Calculated properties

Crystal, System, Method, Remark, Result
Si(SiH3)F2-H + H2O2 + HCl reaction in water oxidizing the Si-H bond (silicon cluster model), stepwise oxidation by 1 molar preassociated etchant with 3 added explicit waters, DLPNO-CCSD(T)/CBS//B3LYP-D4 plus ωB97M-V/SMD solvation, "this method missed its lab check; in ωB97M-V/SMD it lies below a neighboring minimum, so is no barrier from that side", Gibbs free energy of the first transition state (Si-O bond formation and H transfer) relative to the separated reactants at 25 °C 54.0 kJ/mol
amorphous In-Ga-Zn-O (In:Ga:Zn = 2:3:1), "In atom (bonded to 5 O and 1 H; to 6 O without the defect; 2.11 Å from the defect) at an O vacancy holding two H (charge +2; as one H on metal and a hydroxyl; the missing O was bonded to 1 In and 2 Ga; nearest metals Ga at 1.9 Å, In at 2.1 Å, Ga at 2.5 Å, In at 3.1 Å and Ga at 3.5 Å)", HSE06 on r2SCAN geometries, "such values missed their lab check, which had only other elements; a learned potential made the glass", indium-115 quadrupolar coupling C_Q 248 MHz